DFT results

BaSnNbN3 (Pna21) by r2SCAN meta-GGA -> ρ_calc 5.53 g/cm³, decomposition energy (negative if stable) -14 meV atom⁻¹, cohesive energy 5.25 eV/atom
NiZrN2 (R-3m) by the learned potential PET-OMATPES, at its own relaxed structure and not DFT's -> volume V after geometry optimisation with a machine-learned force field 10.70 Å³/atom, E_f (MLIP energies, MLIP-relaxed geometries) -0.915 eV/atom, MLIP energy above competing phases (MLIP-relaxed structures) 147 meV atom⁻¹
MnGa2Si3 (C2/m) by r2SCAN meta-GGA -> ρ_calc 4.42 g/cm³, decomposition energy (negative if stable) 84 meV atom⁻¹, cohesive energy 3.85 eV/atom, DOS at EF 0.23 per eV per atom
Ir4B (R-3m) by r2SCAN meta-GGA -> atomic volume 12.8 Å³/atom
Ru2B3 (P63/mmc) by revTPSS -> E_form -0.35 eV/atom
Ca2FeNbO6 (C2/c) by r2SCAN meta-GGA -> maximum altermagnetic spin splitting 0.52 eV, mean altermagnetic band splitting 0.128 eV, energy by which the lowest altermagnetic ordering is favored over its best non-AM competitor 24.0 meV per magnetic atom
Sr3MnTc2O9 (C2/c) by r2SCAN+U -> atomic volume 12.2 Å³/atom
MgFe10V6O24 (C2/m) by r2SCAN meta-GGA -> atomic volume 10.6 Å³/atom
NaFeGa4O8 (Pm) by r2SCAN+U -> bulk modulus 176 GPa
V3Re4Mn (Im-3m) by r2SCAN meta-GGA -> atomic volume 13.7 Å³/atom
Co2Mn5S8 (Cm) by r2SCAN meta-GGA -> atomic volume 20.7 Å³/atom
NiMo2O7 (Pa-3) by r2SCAN+U+rVV10 -> magnetization M 0.00 μ_B/atom